Cu2 Se3 [#2] by r2SCAN+rVV10 => ΔEf -0.09 eV/atom